First-principles data

WC gives the (11-20) surface of NiCu5 in P-3m1 (6.3 Å film) a total magnetic moment per atom of 0.06 μB/atom. HSE06 gives hexagonal Zr2VC (zirconium vanadium carbide) in P63/mmc, hexagonal a total magnetic moment per atom of 0.36 μB/atom. r2SCAN predicts that the trigonal Fe1 I1 O6 Sr1(11-20) surface in P312, trigonal (5.2 Å thick film) (remark: not the ground state; doubtful: two programs disagree under PBEsol) has a total magnetic moment per atom of 0.33 μB/atom. PBEsol gives Eu2NiCuAl4 in Pm a total magnetic moment per atom of 1.75 μB/atom. PBEsol gives perovskite GdTiO3 (remark: doubtful) a total magnetic moment per atom of 1.20 μB/atom. In experiments on it, the saturation moment per atom is 1.16 μB (at high field, magnetization). PBEsol gives the tetragonal intermetallic EuGa4(100) surface in I4/mmm, tetragonal (6.5 Å thick film) a total magnetic moment per atom of 1.38 μB/atom. HSE06 gives the (10-10) surface plane of hexagonal CuAuO2 (copper gold oxide) in P63/mmc, hexagonal (10.3 Å thick film) a total magnetic moment per atom of 0.10 μB/atom. HSE06 gives rhombohedral La2FeSnO6 (lanthanum iron tin oxide) in R-3, rhombohedral (remark: not the ground state) a total magnetic moment per atom of 0.40 μB/atom. BEEF-vdW predicts that a film with its surfaces parallel to the (100) planes of CuNiO2 (copper nickel oxide) (~7 Å thick, indexed on the ordered crystal's axes) has a total magnetic moment per atom of 0.25 μB/atom. HSE06 predicts that a film with its surfaces parallel to the (11-20) planes of PtFeO2 (platinum iron oxide) (~8 Å thick, indexed on the ordered crystal's axes) has a total magnetic moment per atom of 0.54 μB/atom. HSE06 predicts that cubic intermetallic Ta4CoRu7Al4 in P-43m, cubic has a total magnetic moment per atom of 0.06 μB/atom. r2SCAN gives triclinic intermetallic MnPtFe10 in P1, triclinic a total magnetic moment per atom of 2.50 μB/atom. HISS gives the (111) surface plane of cubic Co8N (cobalt nitride) in Fm-3m, cubic (12.3 Å thick film) (remark: doubtful: the run may have ended in a false, metastable or unconverged electronic or spin state) a total magnetic moment per atom of 1.67 μB/atom. rMS-RPBEl gives the (001) surface plane of tetragonal Hf2CoN2 (hafnium cobalt nitride) in I4/mmm, tetragonal (5.8 Å thick film) a total magnetic moment per atom of 0.17 μB/atom. HISS predicts that the tetragonal intermetallic FeIr2Pt(100) surface in I-4m2, tetragonal (7.6 Å thick film) has a total magnetic moment per atom of 1.22 μB/atom. r2SCAN gives FePt2Ni8 in C2/m a total magnetic moment per atom of 0.87 μB/atom.